First-principles data

Formula	Space group	Theory	Calculated E_gap [eV]
orthorhombic MgGeCS	Pmm2, no. 25	BLYP	0.7